Calculated properties

| compound | symmetry | case | functional | remark | result |
|---|---|---|---|---|---|
| CoCu3Al6 | P3m1, No. 156 | -0.5% uniaxial strain along [1-100] | MACE-MPA-0 (machine-learned potential) | - | energy relative to the unstrained cell 0.191 meV/atom; uniaxial stress, positive in tension -0.854 GPa |
| AuBiTe | C2/c, No. 15 | +0.8% biaxial strain in the (001) plane | DFT (PBEsol) | doubtful: it relaxed to a cell whose proportions differ from the given one's by over 8% | energy relative to the unstrained cell 0.682 meV/atom; mean in-plane stress, positive in tension 0.687 GPa |
| calcium squarate (CaC4O4) | I4_1/amd, No. 141 | -1.6% uniaxial strain along [100] | DFT (r2SCAN) | - | energy relative to the unstrained cell 1.642 meV/atom; uniaxial stress, positive in tension -2.191 GPa |
| CaGe2O5 | P-1 | -1.5% biaxial strain in the (001) plane | rigid-ion Morse (force field) | doubtful | energy relative to the unstrained cell 4.358 meV/atom; mean in-plane stress, positive in tension -4.048 GPa |
| ordered Zr0.5Ti3.5AuAg | I4mm, No. 107 | +2.25% biaxial strain in the (001) plane | SevenNet-l3i5 (machine-learned potential) | - | energy relative to the unstrained cell 2.062 meV/atom; mean in-plane stress, positive in tension 0.750 GPa |
| La4As2SbBi | P2/m, No. 10 | +2.4% uniaxial strain along [100], other dimensions held | PET-OMAD-S (machine-learned potential) | - | energy relative to the unstrained cell 4.342 meV/atom; uniaxial stress, positive in tension 1.775 GPa |
| CaFe2Si2 | I4/mmm, No. 139 | -2% uniaxial strain along [001] | DFT-LDA | doubtful | energy relative to the unstrained cell 1.778 meV/atom; uniaxial stress, positive in tension -2.348 GPa |
| Cu12Ga3Ge | Fmm2, No. 42 | +1% biaxial strain in the (100) plane, other dimensions held | MACE-MPA-0 (machine-learned potential) | - | energy relative to the unstrained cell 2.172 meV/atom; mean in-plane stress, positive in tension 2.659 GPa |